Computed values

When the etch step (*Si)2(*SiH)Si(OH) + HBr(g) → (*Si)2(*SiH)SiBr + H2O(g) (HBr replacing OH) on OH,H-co-terminated Si(100)-(2×1), one OH and one H per dimer, with same-side placement of every OH in the row (1.18 nm^2 surface supercell) is calculated with ωB97M-V//r²SCAN+rVV10 with a CCSD(T) cluster correction (remark: not checked against measurements; the surface is metastable, as it has a lower form), the energy of reaction between the separated reactants and the separated products is -0.29 eV, the reaction energy before product desorption, relative to the separated reactants is -0.66 eV and the E_des(product) is 0.37 eV.
When a Cl atom (bonded to Nb; Cl-Nb 2.27 Å) of intact adsorbed NbCl5 on (101) surface of α-cristobalite SiO2 bearing 2.4 trimethylsiloxy and 2.4 OH groups per square nanometer (coverage = 0.61/nm2) is calculated with PBEsol ΔSCF on r²SCAN+rVV10 geometries (remark: its lab check passed, but had no case like this; one of several forms of this termination), the BE(Cl 2p3/2) relative to E_vac of the surface prior to adsorption (single-line experimental calibration) is 204.51 eV.
We ran LAK with a full core hole on r²SCAN geometries on an O atom (neighbours Zn at 1.88 Å (which has 3 O), In at 2.16 Å (5 O), In at 2.23 Å (6 O), In at 2.51 Å (6 O); 2.62 Å from the defect) at an O vacancy (charge +2; the missing O was bonded to 2 In and 2 Zn; nearest metals In at 2.2 Å, Zn at 2.3 Å, Zn at 2.4 Å, In at 2.6 Å and Zn at 3.4 Å) in amorphous In-Zn mixed oxide with a molar In-to-Zn ratio of 1:2 (convolved with a 1 eV broadening function, energies calibrated on the observed peak of ZnO) (remark: not checked against measurements; a learned potential made the glass; includes a lasting rearrangement of the glass) and found that its O K-edge XANES peak height (absolute cross section, peak 1 of 4) is 0.86 Mb, its X-ray absorption cross-section σ at the 2nd of 4 O K-edge peaks is 0.66 Mb, its photoabsorption cross-section σ at the 3rd of 4 O K-edge peaks is 0.64 Mb and its photoabsorption cross-section σ at O K-edge peak 4 of 4 is 0.43 Mb.
We ran r²SCAN+rVV10 on a shorted capacitor of polar (Pca21) ZrO2 (111) between Ru(0001) electrodes (6 cation planes thick, hcp Ru strained to fit the film, abrupt single-domain model, polarization counted from cubic fluorite, with 1/2 N added for each outermost cation at its top interface, polarized toward the top interface) (remark: not checked against measurements) and found that its P⊥(mid-film)/P⊥(bulk) is 121 %.
When a free-standing 1.25 nm thick (110) film of PtAl2 (Fm-3m) (6 atomic layers) is calculated with RPBE on rescaled r²SCAN geometries (remark: this method missed its lab check on elements' work functions), the Φ is 4.42 eV.
We ran r²SCAN-D4//ωB97X-D3(BJ) on the initial complex formed between Ti(CH3O)2I2 and CH3OH in the gas phase before protolytic cleavage to Ti(CH3O)3I and HI (in the singlet electronic state) (remark: not checked against measurements) and found that its enthalpy at 298 K with respect to the infinitely separated reactants is -54.5 kJ mol⁻¹.
When chromium diffusing by the vacancy mechanism in molybdenum monocarbide (No. 187) (substitutional on the Mo site, paired with V_Mo) is calculated with optB86b-vdW on r²SCAN geometries, the Cr magnetic moment at the saddle point is 0 μB.
We ran hybrid DFT (HSE06) on a zirconium–vacancy defect pair (Zr(Sc)–v(O)) in C-type scandia (charge-state-specific ground-state geometry) (remark: the supercell may bias an open shell's anisotropy; not checked against measurements) and found that its formation energy change ΔE_form of the defect in charge state 0 for a -1.5% hydrostatic change in cell volume is 30 meV, its formation energy change ΔE_form of the defect in charge state 0 for a +1.5% hydrostatic change in cell volume is -33 meV, its strain-induced change in formation energy of the defect in charge state 0, most favourable orientation, (001) biaxial strain of -2% is -10 meV, its strain-induced change in formation energy of the defect in charge state 0, most favourable orientation, (001) biaxial strain of +2% is -80 meV, its ΔE_form (-1% strain, uniaxial stress ∥ [110], q = 0, most stable orientation) is -10 meV and its ΔE_form (+1% strain, uniaxial stress ∥ [110], q = 0, most stable orientation) is -27 meV.
We ran HSE06 on r²SCAN geometries on an O atom (bonded to 2 In, 1 Ga and 1 Zn; 3.95 Å from the defect) at an O vacancy with one H 2.5 Å away (charge -1; as H on metal; the missing O was bonded to 4 In; the metals nearest to the vacant site are In at 1.9 Å, In at 2.0 Å, In at 2.5 Å, In at 2.7 Å and Ga at 3.6 Å) in amorphous InGaZnO4 with a low mass density of 5.53 g cm⁻³ (remark: such values missed their lab check; a learned potential made the glass; metals trap two of the electrons, and in HSE06 such forms are almost never as stable as charge +1; includes a lasting rearrangement of the glass; the sign means little, as η is near 1) and found that its C_Q (e²qQ/h) of ¹⁷O is 2.69 MHz.
We ran r²SCAN molecular dynamics on one impact of a neutral 25 eV H atom on rearranged amorphous Si3N4 with NH2 and NH groups (normally incident, aim offset 0.1 Å from the highest Si atom, line passing H (0.7 Å above the top) at 0.60 Å and N (at the top) at 0.66 Å, slab 0 K, depth origin at the host's highest atom, increasing downward, negative above) (remark: one trajectory, not a mean; a learned potential made the glass) and found that its projectile KE after 5.9 fs is 17.99 eV, its projectile KE after 7 fs is 14.92 eV, its projectile KE after 11.2 fs is 20.22 eV, its projectile KE after 15.5 fs is 5.86 eV, its projectile KE after 15.7 fs is 3.79 eV and its projectile KE after 18.1 fs is 19.63 eV.
When a nitrogen–tantalum defect pair (N(O)–Ta(Hf)) in ordered Hf0.5Zr0.5O2 (No. 7) (polar orthorhombic phase, Hf and Zr in alternate (001) planes, charge -1, spin 1/2, on the O site with 2 Hf and 2 Zr at a mean 2.19 Å, about C1 symmetry, nucleus: O with 1 Ta at 2.07 Å, 1 Zr at 2.13 Å and 1 Hf at 2.15 Å, 2.07 Å from the atom with the most spin) is calculated with DD-PBE0 on HSE06 geometries, the ¹⁷O isotropic hyperfine coupling constant is 4.03 MHz, the anisotropic ¹⁷O hyperfine coupling constant b (A∥ = a + 2b) is -2.70 MHz, the oxygen-17 quadrupole coupling constant (QCC) is 2.35 MHz and the net unpaired spin inside the atomic Voronoi polyhedron is 0.033 electrons.
We ran binary-encounter-Bethe (BEB) theory on G0W0 levels//ωB97X-D3(BJ) on gaseous TeS (name: tellurium monosulfide) (remark: this method missed its lab check) and found that its maximum total electron-impact ionization cross section is 9.57 Å².
When a C atom (bonded to 3 F and C; C-F 1.32 to 1.41 Å, C-C 1.50 Å) of intact adsorbed hexafluoroacetylacetone (enol) on clean β-Ga2O3(010) surface (coverage = 0.73/nm2) is calculated with PBEsol ΔSCF on r²SCAN+rVV10 geometries (remark: not checked against measurements; the surface is metastable, as it has a lower form; at best metastable, as a reacted form is lower; a bond of the surface opens; less sure, as electrons probably drifted into a level that the hole pulls down), the ΔEB(C 1s) relative to the free Hhfac molecule's C bonded to 3 F and C (non-H neighbours at 1.34, 1.34, 1.34 and 1.52 Å) is -0.57 eV.
When carbon at the lanthanum position in hexagonal lanthana (total magnetization (μB): 2 for q = +3, 1 for q = +2) is calculated with HISS (remark: the same atoms are lower as another defect; such values missed their lab check), the relaxation energy in charge state +3, from the equilibrium geometry of charge state +2 is 1.19 eV, the Huang–Rhys factor on the q = +3 potential energy surface, starting from the q = +2 structure is 43, the accepting-mode phonon energy ħΩ for charge state +3, along the +3/+2 configuration coordinate is 23 meV, the relaxation energy in charge state +2, from the equilibrium geometry of charge state +3 is 1.30 eV, the Huang–Rhys factor on the q = +2 potential energy surface, starting from the q = +3 structure is 43 and the accepting-mode phonon energy ħΩ for charge state +2, along the +3/+2 configuration coordinate is 26 meV.
We ran PBEsol on rescaled r²SCAN geometries on a free-standing 0.7 nm thick (110) film of Nb (Im-3m) (3 atomic layers, with 6.4 H atoms/nm² adsorbed in an ordered layer on the top face) (remark: this method missed its lab check on elements' work functions) and found that its average work function of the top and bottom surfaces is 4.52 eV.
When an O atom (bonded to 1 In and 2 Ga; 3.16 Å from the defect) at an O vacancy holding one H (charge -1; as H on metal; the missing O was bonded to 3 In and 1 Zn; nearest metals Zn at 1.7 Å, In at 1.9 Å, In at 2.0 Å, In at 2.4 Å and Ga at 3.7 Å) in amorphous In-Ga-Zn oxide (In:Ga:Zn = 2:1:1) is calculated with DFT (r2SCAN) (remark: such values missed their lab check; a learned potential made the glass; it may ionize in a larger cell; metals trap two of the electrons, and in HSE06 such forms are almost never as stable as charge +1), the C_Q (e²qQ/h) of ¹⁷O is 4.53 MHz and the electric-field-gradient (EFG) asymmetry η is 0.88.